Calculated properties

| Formula | System | Functional | Remark | ²⁹Si isotropic hyperfine coupling constant [MHz] | Anisotropic ²⁹Si hyperfine constant b (A∥ = a + 2b) [MHz] |
|---|---|---|---|---|---|
| Si | Nb_Si defect, charge 0, spin 1/2, about D2d symmetry, nucleus: Si with 4 Si at 2.35 to 2.36 Å, 7.7 Å from the atom with the most spin, mean of 8 alike | DD-PBE0 on HSE06 geometries | the isotropic part lacks core polarization | -1.58 | 0.08 |